DFT results

We ran DFT-PBEsol on ordered Zr0.75Hf0.25O2 (space group P-4m2, No. 115) (biaxially strained by +2.25% in the (001) plane, cell otherwise fixed) and found that its E_strained − E_unstrained is 19.30 meV/atom and its average in-plane stress (tensile positive) is 12.43 GPa.

When gamma′-trinickel aluminide (space group Pm-3m, No. 221) (uniaxial [001] strain of +2.4%) is calculated with MACE-MPA-0 (machine-learned potential), the E_strained − E_unstrained is 2.018 meV/atom and the σ (uniaxial, tension positive) is 2.651 GPa.

When TiN (titanium mononitride) (biaxially strained by +2.4% in the (111) plane, cell otherwise fixed) is calculated with PET-MAD-S 1.6 (machine-learned potential), the E_strained − E_unstrained is 18.72 meV/atom and the average in-plane stress (tensile positive) is 12.61 GPa.

We ran DFT-PBE on ordered Sn0.5Ge0.5Se (space group R-3m, No. 166) (biaxially strained by +3% in the (11-20) plane, cell otherwise fixed) and found that its E_strained − E_unstrained is 16.31 meV/atom and its average in-plane stress (tensile positive) is 3.358 GPa.

We ran DFT-PBE on ordered HgSe0.5Te0.5 (space group R3m, No. 160) (uniaxial [0001] strain of -2%) and found that its E_strained − E_unstrained is 2.305 meV/atom and its σ (uniaxial, tension positive) is -1.015 GPa.

When PbSrHfNbO6 (space group F-43m, No. 216) ((001) in-plane biaxial strain of -1.5%) is calculated with MACE-MPA-0 (machine-learned potential), the E_strained − E_unstrained is 6.694 meV/atom and the average in-plane stress (tensile positive) is -5.223 GPa.

We ran DFT-PBEsol on LaYSc2O6 (space group I-42m, No. 121) ((110) in-plane biaxial strain of +1%) and found that its E_strained − E_unstrained is 2.603 meV/atom and its average in-plane stress (tensile positive) is 3.514 GPa.

We ran EAM (force field) on Ta2TiCo9 (space group P-3m1) (+2.4% uniaxial strain along [0001]) and found that its E_strained − E_unstrained is 5.776 meV/atom and its σ (uniaxial, tension positive) is 6.201 GPa.